Computed values

Pd3S (Cmcm) / DFT (LDA) / net magnetic moment μ 0.00 μ_B/atom